First-principles data

We ran r²SCAN+rVV10 on the band of the Hf-Cl stretch of Cl bonded to Hf (2 modes per cell) at the reacting site after the step O-HfCl3* + tBuOH → O-HfCl2(OtBu)* + HCl (earlier: HfCl4 binds at O-H and loses Cl as HCl) on alpha-cristobalite SiO2 (101) surface carrying 4.9 × 10¹⁴ single silanols/cm² (simulation cell of 1.6 nm²) (remark: the product may have lower forms) and found that its avg. bond length (stretching bonds) is 2.351 angstrom and its Cartesian interatomic force constant along the bond is 12.3 eV/Å². We ran rev-vdW-DF2 on the reaction CH3CH2CH3* → CH3CH2CH2* + H* on Ir(100) (remark: not checked against measurements) and found that its ΔE of reaction with adsorbates at infinite separation is -0.37 eV. We ran harmonic transition-state theory on rev-vdW-DF2 on Al(CH3)2ClI* → Al(CH3)2Cl* + I* on Al/Cu-terminated θ-CuAl2(101) (remark: this method missed its lab check on barriers) and found that its log10 k_f(200 °C) in s⁻¹ is 9.7, its log10 k_f(300 °C) in s⁻¹ is 10.3, its log10 k_f(400 °C) in s⁻¹ is 10.7 and its common logarithm of the rate constant of the back reaction in s⁻¹ per site, at 300 °C and unit coverages is 5.7. We ran HSE06 on r²SCAN geometries on an O atom (neighbours Ga at 1.86 Å (which has 5 O), Ga at 1.87 Å (5 O), Ga at 1.94 Å (5 O); 2.64 Å from the defect) at an O vacancy (charge 0; the missing O was bonded to 1 In, 1 Ga and 1 Zn; nearest metals In at 2.3 Å, Zn at 2.3 Å, Ga at 2.6 Å, Ga at 2.6 Å and Zn at 3.2 Å) in amorphous InGaZnO_x (In/Ga/Zn molar ratio 1/4/1) (remark: such values missed their lab check; a learned potential made the glass; it may ionize in a larger cell; includes a lasting rearrangement of the glass; the sign means little, as η is near 1) and found that its ¹⁷O C_Q is -3.93 MHz and its quadrupolar asymmetry parameter η_Q is 0.94. When a defect pair of a Sn atom occupying a Hf lattice site and an Al atom occupying a Hf lattice site in monoclinic HfO2 (most stable configuration of each charge state) is calculated with DFT (r2SCAN) (remark: not checked against measurements), the Ω_rel for q = -1 with E_F at the valence-band maximum is -2.3 Å³, the relaxation volume of the defect with charge -1, electron chemical potential at the CBM is -3.1 Å³, the formation energy shift per percent of tensile biaxial (001) strain, q = -1, at E_F = E_V is 183 meV/% and the strain derivative of the defect formation energy under uniaxial tension along [100], charge state -1, Fermi level at the VBM is -18 meV/%. When the elementary step Zr(CH3C(CH2)CH3)Br3* → ZrBr3* + CH3C(CH2)CH3* on Al-terminated D0_23 ZrAl3(110) is calculated with r²SCAN+rVV10//rev-vdW-DF2 (remark: this method puts whole depositions too far uphill), the ΔE of reaction with adsorbates at infinite separation is 0.55 eV. When an O atom (bonded to 1 Si at 1.61 Å and 2 Hf at 2.20 to 2.21 Å; 2.4 Å from the defect's centre; 0.1 Å into the amorphous SiO2 from the interface) at an O vacancy (charge 0; 0.7 Å into the monoclinic HfO2 from the interface) in a stack of m-HfO2(001) on a-SiO2 is calculated with r²SCAN ΔSCF on HSE06 geometries (remark: atoms' shifts narrowly missed their lab check; one small model of the interface; includes this model's interface dipole), the O 1s core-level shift (CLS) referenced to the mean binding energy within the m-HfO2 in the absence of the defect is 0.96 eV. When a Ga atom (bonded to 4 O; 2.98 Å from the defect) at an O vacancy holding one H (charge +1; as H on metal; the missing O was bonded to 1 In, 2 Ga and 1 Zn; nearest metals Ga at 2.0 Å, Zn at 2.1 Å, In at 2.3 Å, Ga at 2.4 Å and Ga at 3.4 Å) in amorphous InGaZnO_x (In/Ga/Zn molar ratio 2/3/1) is calculated with HSE06 on r²SCAN geometries (remark: such values missed their lab check; a learned potential made the glass; includes a lasting rearrangement of the glass), the gallium-71 quadrupolar coupling C_Q is -12.5 MHz.